Calculated properties

Formula, Space group, Method, Remark, Result
Sc4InN3, "P6_3/mmc, No. 194", r2SCAN meta-GGA, "metallic, and in good metals electrons carry most of the heat", K/G 1.37; longitudinal elastic wave velocity (v_l) 7.57 km/s; S-wave velocity V_S 4.61 km/s; average sound velocity 5.09 km/s; Debye temperature 626 K; glass limit of κ_lat 1.6 W/mK
Nb2NiSe5, "Cmcm, No. 63", r2SCAN+rVV10, -, electron occupation of the 3d subshell per nickel atom 8.7; DOS-weighted average of E − E_F over occupied Ni 3d states -2.24 eV; electron occupation of the 4d subshell per niobium atom 4.1; electron occupation of the 4p subshell per selenium atom 4.3; DOS-weighted average of E − E_F over occupied Se 4p states -3.37 eV